First-principles data

- Hf2AgIn in P4/mmm, No. 123: r2SCAN closest Hf–Ag contact distance 2.98 Å, closest In–In contact distance 3.10 Å
- Hf2ZrIr2In3 in Amm2: r2SCAN closest Hf–Ir contact distance 2.76 Å, closest Zr–Ir contact distance 2.79 Å, closest Ir–In contact distance 2.94 Å